First-principles data

ZrO<sub>2</sub>(-111) (monoclinic, clean surface), surface O atom (bonded to 3 Zr, and to Al of the adsorbate; 0.5 Å below the adsorbate-free surface's top heavy atom) beside intact adsorbed AlMe2(OiPr), surface coverage 0.75 nm⁻²
functional: r2SCAN+rVV10
minimum O–Zr bond length: 2.24 Å
length of the longest oxygen–zirconium bond: 2.33 Å
d(O–Al_ads): 1.81 Å